Calculated properties

According to DFT-r2SCAN, the Zr_Hf–Vac_O pair in monoclinic HfO2 (O site (4 × Hf, 2.14–2.25 Å), q = -2) (remark: the ground state's spin is unsure; the vacancy's electrons may be shared out unevenly) has a Q_O (Bader, single atom at r = 4.3 Å from the defect centre) of -1.30 e and a Q_Hf (Bader, single atom at r = 4.3 Å from the defect centre) of 2.61 e.